Computed values

A Ga vacancy defect adjacent to a B-on-Ga substitution in zinc-blende gallium(III) arsenide (charge -2, spin 1/2, about Cs symmetry, nucleus: As with 1 B at 2.13 Å and 2 Ga at 2.50 Å, with the most spin) was studied in DD-PBE0 on HSE06 geometries, where its arsenic-75 quadrupolar coupling constant C$_{Q}$ equals 50.5 MHz and its ∫(ρ↑ − ρ↓) dV over the atom's Voronoi cell equals 0.467 electrons.